First-principles data

## zinc dibromide in R$\bar{3}$m
HSE06 results
theoretical bandgap energy: 4.42 eV

## Cd$_2$SnGeP$_4$ in I$\bar{4}$
HSE06 results
theoretical bandgap energy: 1.40 eV